DFT results

the aqueous cleavage of the Si-Si bond of Si(OH)3-SiH2CH3 (a cluster model of carbon-doped silicon) by water, 3 further explicit waters, in pure water, an alternative to the lowest path found, associative path
functional: PBE0-D3(BJ)/SMD//B3LYP-D4
remark: this method missed its lab check
Δ‡G at 25 °C (greatest increase from the reactants or any preceding local minimum): 121.2 kJ/mol

gaseous VH(NHMe)3, name: hydridotris(methylamido)vanadium
functional: ωB97M-V//ωB97X-D3(BJ)
remark: not checked against measurements; unsure, as CCSD(T) disagrees
vertical IE: 7.23 eV
adiabatic ionization energy: 6.53 eV